Crystal; Case; Method; Remark; Result
nitrogen in-diffusion at Ru(0001); N coverage 10.5 nm⁻² (6 per cell), least strongly bound atom, lowest-energy adsorption site → lowest-energy subsurface site (depth ≤ 2.15 Å), others stay on the surface; r2SCAN+rVV10 on rescaled rev-vdW-DF2 geometries; "not checked against measurements; metastable, as a structure with two adatoms bonded lies lower"; overall activation energy (no ZPE) 1.87 eV
inward diffusive transport of C at the mixed Al–Sc termination of Al3Sc(111); 1.1 C/nm², most stable site at depth ≤ 2.15 Å → most stable site at 2.15–4.3 Å depth; BEEF-vdW on rescaled rev-vdW-DF2 geometries; not checked against measurements; overall activation energy (no ZPE) 1.98 eV
inward diffusion of O at the Al-terminated γ-TiAl(110) surface; indices of the four-atom cell, 1.5 O atoms/nm², from its most stable site on the surface to that up to 2.15 Å deep; RPBE on rescaled rev-vdW-DF2 geometries; not checked against measurements; overall activation energy (no ZPE) 1.70 eV
diffusion of subsurface N toward the Ir(111) surface; 1.7 N atoms/nm², from the lowest-energy site at a depth of 2.15–4.3 Å to the lowest-energy site within 2.15 Å below the surface; r2SCAN+rVV10 on rescaled rev-vdW-DF2 geometries; -; overall activation energy (no ZPE) 2.50 eV
fluorinated wz-ZnO(10-10), 11.9 F nm⁻²; ligand transfer F* + HCl → Cl* + HF, which hands Cl to a top Zn atom (originally bonded to 4 F and 1 O), 1.34 nm² slab cell; r2SCAN+rVV10; "this method missed its lab check on barriers; includes a rearrangement after desorption; the surface is metastable, as it has a lower form"; effective barrier including desorption, defined as the largest rise from any state to a later state 0.08 eV
α-quartz SiO2(0001) slab at a geminal hydroxyl coverage of 9.7 OH/nm²; "etch step (*O)Si(OH)3 + H2O(g) + H2O(g) → *OH + H2O(g) + Si(OH)4(g) (H2O breaking the last Si-O back bond, with a second H2O as the proton's relay; once the site has reacted with 1 H2O), A_cell = 1.44 nm²"; HSE06-D3(BJ)//r2SCAN+rVV10; "r2SCAN+rVV10 missed its lab check on barriers; a better way to the gas may need less; a higher saddle may lie on the way"; overall reaction barrier, taken as the greatest climb from any state to a later one on the energy profile including desorption 2.38 eV
inward diffusion of N at the Si-terminated hexagonal MoSi2(10-11) surface; 1.4 N atoms/nm², from its most stable site on the surface to that up to 2.15 Å deep; r2SCAN+rVV10 on rescaled rev-vdW-DF2 geometries; not checked against measurements; overall activation energy (no ZPE) 1.31 eV
adsorbate-free m-ZrO2(-111); "etch step *OH + *OH → *O + H2O(g) (H2O forming from OH and a neighbouring OH; once the site has reacted with 2 HBr), 1.33 nm² slab cell"; rev-vdW-DF2//r2SCAN+rVV10; "not checked against measurements; a better way to the gas may need less; a higher saddle may lie on the way; the initial surface may have a lower form; the saddle covers only a later part of the step"; effective barrier including desorption, defined as the largest rise from any state to a later state 2.34 eV
upward diffusion of subsurface oxygen at the Ni/Si-terminated (111) facet of NiSi; axes b < a < c, 1.3 O atoms/nm², from its most stable site 2.15 to 4.3 Å deep to that up to 2.15 Å deep; r2SCAN+rVV10 on rescaled rev-vdW-DF2 geometries; "not checked against measurements; a lower minimum on the inner side makes the barrier from there higher; the saddle leads to a state with a displaced host atom"; overall activation energy (no ZPE) 0.72 eV
inward diffusion of B at the ferromagnetic Co(0001) surface; 2.1 B/nm², most stable site at depth ≤ 2.15 Å → most stable site at 2.15–4.3 Å depth; BEEF-vdW on rescaled rev-vdW-DF2 geometries; "not checked against measurements; a lower route may have been missed"; overall activation energy (no ZPE) 1.78 eV
bare tetragonal SrTiO3(001), TiO2-ended; "etch step *OH + *OH → *O + H2O(g) (H2O forming from OH and a neighbouring OH; once the site has reacted with 2 HBr), 1.21 nm² cell"; HSE06-D3(BJ)//r2SCAN+rVV10; "not checked against measurements; a better way to the gas may need less; the initial surface may have a lower form"; effective barrier including desorption, defined as the largest rise from any state to a later state 2.06 eV
hydrogen-covered silicon (110) surface; reaction GeH3(g) + H* → GeH4(g) (abstraction by a radical) at a surface Si atom, in-plane supercell area 1.25 nm²; RPBE//r2SCAN+rVV10; "r2SCAN+rVV10 missed its lab check on barriers; no saddle was found"; energetic span of the reaction path, desorption included (largest rise from any state to a later one) 0.09 eV
outward diffusion of C at the Ru/Si-terminated CsCl-type RuSi(110) surface; 1.4 C atoms/nm², from its most stable site 2.15 to 4.3 Å deep to that up to 2.15 Å deep; RPBE on rescaled rev-vdW-DF2 geometries; not checked against measurements; overall activation energy (no ZPE) 1.81 eV
hydrogen-covered AlN(000-1); "reaction Mg(C5H5)2(g) + H* → MgC5H5* + C5H6(g) (exchange with a surface group; the molecule's C atom bonds to the surface group's H atom, and the rest of the molecule stays on the surface) at a surface N atom, θ_H = 0.75 ML, cell area 1.00 nm²"; rev-vdW-DF2//r2SCAN+rVV10; "not checked against measurements; crowded by its periodic images; includes a rearrangement after desorption"; energetic span of the reaction path, desorption included (largest rise from any state to a later one) 1.34 eV
O diffusion away from the bulk at the Si-terminated TaSi2(10-12) surface; O adlayer at 4.9 at./nm² (5 at./cell), only the most weakly held atom starting below the surface, from its energetically preferred site within a depth of 2.15 Å to its preferred surface site; BEEF-vdW on rescaled rev-vdW-DF2 geometries; "not checked against measurements; the saddle leads to a state with a displaced host atom"; overall activation energy (no ZPE) 0.57 eV
carbon in-diffusion at Ta(110); 1.6 C/nm², most stable site at depth ≤ 2.15 Å → most stable site at 2.15–4.3 Å depth; BEEF-vdW on rescaled rev-vdW-DF2 geometries; -; overall activation energy (no ZPE) 1.87 eV
(0001) surface of fluorinated α-Al2O3, 15.3 F atoms/nm²; ligand transfer F* + AlCl(CH3)2 → Cl* + AlF(CH3)2, which hands Cl to a top Al atom (originally bonded to 3 O and 3 F), 1.37 nm² slab cell; HSE06-D3(BJ)//r2SCAN+rVV10; "r2SCAN+rVV10 missed its lab check on barriers; a surface atom is also pulled from its site; the product has a lower form"; effective barrier including desorption, defined as the largest rise from any state to a later state 3.06 eV
outward diffusion of N at the Al-terminated θ-CuAl2(001) surface; the most weakly bound atom of an adsorbed layer of 5.5 N atoms/nm² (4 per cell), with the others left on the surface, from its most stable site 2.15 to 4.3 Å deep to that up to 2.15 Å deep; BEEF-vdW on rescaled rev-vdW-DF2 geometries; not checked against measurements; overall activation energy (no ZPE) 1.05 eV
Br-covered RuAl(110) (4.0 Br/nm² on the terrace); etch step *AlBr + *Br → AlBr2(g) (the Al is an adatom, and takes Br from the terrace), 1.00 nm² slab cell; rev-vdW-DF2//r2SCAN+rVV10; "not checked against measurements; its electronic state is in doubt; other bonds change too; r2SCAN+rVV10's magnetism here may be an artefact; the open-shell product is less sure; the saddle may be that of another motion"; effective barrier including desorption, defined as the largest rise from any state to a later state 3.94 eV
Cl-terminated Si(001)-(2×1); "reaction P(SiH3)3(g) + Cl* → P(SiH3)2* + SiH3Cl(g) (exchange with a surface group; the two bonds swap partners) at a surface Ge atom next to Ge, in-plane supercell area 2.36 nm²"; RPBE//r2SCAN+rVV10; "not checked against measurements; includes a rearrangement after desorption"; energetic span of the reaction path, desorption included (largest rise from any state to a later one) 2.53 eV
oxygen in-diffusion at W(110); 1.8 O atoms/nm², from its most stable site on the surface to that 2.15 to 4.3 Å deep; RPBE on rescaled rev-vdW-DF2 geometries; -; overall activation energy (no ZPE) 5.54 eV
chlorinated m-HfO2(-111), Cl areal density 9.2 × 10¹⁴ cm⁻²; ligand transfer Cl* + HCOOH → HCOO* + HCl, which hands HCOO to a top Hf atom (originally bonded to 4 O and 3 Cl), 1.31 nm² slab cell; ωB97M-V//r2SCAN+rVV10; "r2SCAN+rVV10 missed its lab check on barriers; a lower path may exist; includes a rearrangement after desorption; includes the strain of a crowded layer"; effective barrier including desorption, defined as the largest rise from any state to a later state 1.39 eV
MgCl2(10-14); ligand transfer Cl* + H(Me2amd) → Me2amd* + HCl (Me2amd = N,N'-dimethylacetamidinate), which hands Me2amd to a top Mg atom (originally bonded to 5 Cl), 1.56 nm² cell; RPBE//r2SCAN+rVV10; "r2SCAN+rVV10 missed its lab check on barriers; a lower path may exist; the product has a lower form; the saddle may be that of another motion"; effective barrier including desorption, defined as the largest rise from any state to a later state 2.12 eV
β-Si3N4(0001) terminated with 6.0 NH2 and 6.0 NH groups per nm²; reaction N-H* + SiH(NMe2)3 → N-Si(NMe2)3* + H2 (first ligand exchange), in-plane supercell area 1.50 nm²; HSE06-D3(BJ)//r2SCAN+rVV10; "r2SCAN+rVV10 missed its lab check on barriers; includes a rearrangement after desorption"; energetic span of the reaction path, desorption included (largest rise from any state to a later one) 1.95 eV